Calculated properties

At the DFT (r2SCAN) level, an O atom (bonded to 2 In, 1 Ga and 1 Zn; 2.84 Å from the defect) at an O vacancy (charge 0; the missing O was bonded to 1 In, 1 Ga and 1 Zn; nearest metals In at 1.8 Å, Ga at 2.5 Å, Zn at 2.6 Å, Zn at 2.7 Å and In at 3.3 Å) in amorphous In-Ga-Zn-O (In:Ga:Zn = 3:2:1) (remark: such values missed their lab check; a learned potential made the glass; it may ionize in a larger cell) shows a ¹⁷O QCC (C_Q) of -3.92 MHz and a η (EFG) of 0.38.
According to rev-vdW-DF2 on r2SCAN+rVV10 geometries, one cadmium adatom on unsupported graphene with a 555–777 reconstructed divacancy (remark: the same calculation in r2SCAN+rVV10 missed its lab check) has an adsorption energy at the most stable site, relative to the isolated atom (positive = bound) of 0.14 eV, an energy at the penetration transition state, referenced to the free atom of 7.13 eV, a most favourable site energy, adatom on the perfect sheet taken as zero of 0.00 eV and an energy of the penetration transition state referenced to the adatom on the pristine sheet of 7.27 eV.
At the PBE0-D3(BJ)//ωB97X-D3(BJ) level, Ti(N(CH₃)₂)4 + SiH₂Cl₂ → Ti(N(CH₃)₂)3(SiHCl₂) + HN(CH₃)₂ (silylation, gas phase) (remark: not checked against measurements; part of the path wasn't followed, so the barrier may be higher) shows a 298 K enthalpy of the transition structure for elementary step 2 of 2 on the singlet PES relative to infinitely separated reactants of 62.0 kJ mol⁻¹.
According to DFT (PBEsol), a 3-atom Pt cluster on β-Si₃N₄(101̄0) with 4.5 NH₂ and 4.5 NH per nm² (unreacted with the surface) (remark: the same calculation in r2SCAN+rVV10 missed its lab check; may include a change of the surface itself) has a heaped or upright form energy, taken relative to the flat-lying form of 0.38 eV.
At the B3LYP-D4/C-PCM level, the fifth transition state in the aqueous cleavage of the Si-O bond of Si(OH)3-OGa(OH)2(H2O) (a cluster model of a silicate of Ga) by HF with H3O⁺ (3 further explicit waters, etchant at 1 mol/L, its parts already together, associative path; at this point: Si-O breaks) shows a d(Si–O) for the bond to the leaving group of 2.743 Å and an imaginary-mode frequency νi (magnitude) of 59 cm^-1.
According to DFT (r2SCAN), an In atom (bonded to 6 O; 3.24 Å from the defect) at interstitial H (charge -1; as H on metal; nearest metals In at 1.8 Å, Zn at 2.2 Å, In at 2.8 Å, In at 3.2 Å and In at 3.2 Å) in amorphous In-Ga-Zn-O (In:Ga:Zn = 10:1:1) (remark: such values missed their lab check, which had only other elements; a learned potential made the glass; usually not the lowest form at this charge; includes a lasting rearrangement of the glass) has a quadrupole coupling constant C_Q of ¹¹⁵In of 211 MHz and a η (EFG) of 0.33.
At the HSE06 on r2SCAN+rVV10 geometries level, Hf₀.₅Zr₀.₅O₂ in the monoclinic P21/c phase, anion-doped with Se on 6.25% of anion sites (stress-free, one quasi-random Hf16Zr16O60Se4 cell) (remark: not checked against measurements) shows a shift of the highest occupied level from its position in the polar Pca2_1 phase, using anion alignment of 0.07 eV and a CBM position referenced to the CBM of the polar Pca21 phase, using anion alignment of -0.06 eV.
According to hybrid DFT (HSE06), adjacent oxygen substituents on two tellurium sites of the same plane in free-standing monolayer 2H-MoTe₂ (remark: such sites, shapes and spins missed their lab check) has a net magnetic moment from spin at q = +1 of 1 μB and a net magnetic moment from spin at q = 0 of 0.0 μB.
According to DFT (r2SCAN), C in place of Si at the CoSi(001) (B20)/Ta(110) (bcc) coincidence interface (substituting on the most open Si site, one solute atom per 1.15 nm², matched at 6:15 surface cells, rotated by 1°, Ta strained by 2.7% and -3.2%) (remark: not checked against measurements; an idealized interface, with no sites tried inside the Ta; r2SCAN probably overstates its magnetism; a lower structure may exist; a lower, rearranged form isn't counted; may not be fully relaxed; the host has moments that may be an artifact; the interface was relaxed in a higher electronic state; the solute relaxes over 1 Å off that site) has a segregation energy relative to a substitutional site in bulk CoSi (negative = favorable segregation) of -1.71 eV.
According to PBEsol on r2SCAN geometries, a Re-on-Ir substitution in AlIr (Pm3̄m, no. 221) (remark: not checked against measurements; may not be converged with the cell's size) has a solution energy of Re relative to bulk Re and bulk Ir of 0.89 eV.
According to r2SCAN molecular dynamics, the recoil ejection of HfF from the surface of fluorinated monoclinic HfO₂(001) (7.6 bridging F per nm²) after a further 0.9 replacements per nm² of O by 2 F (kick along the outward normal to the group HfF as a whole with ligands that it shared with its neighbours, which has 5 Hf-O, 1 Hf-F and 1 F-Hf bonds to the surface and whose Hf lies 2.23 Å below the highest atom, 1.06 nm² cell at 0 K, one trajectory after a recoil of 27.05 eV, the departing fragment being the kicked atoms with any ligands that hung on them, less any that have broken away) has a Δz_frag at t = 217.55 fs of 6.52 Å, a Δz_frag at t = 243.5 fs of 7.01 Å and a Δz_frag at t = 268.82 fs of 7.50 Å.
At the RPBE ΔSCF on r2SCAN+rVV10 geometries level, an N atom (bonded to 2 C and Hf) of intact adsorbed HfCp(NMe2)3 on clean RuAl(110) (coverage 1.00 per nm²) (remark: not checked against measurements; partly dissociated, with a bond stretched by over 18%; at best metastable, as a reacted form is lower; the hole is probably overscreened in this small cell; a charge-transfer final state, so the main line may lie higher) shows a core-level N 1s binding-energy shift (relative to N bonded to 2 C and Hf in gaseous HfCp(NMe2)3, a mean over 3 such atoms, after adding the adsorbate-free surface's work function) of -0.36 eV.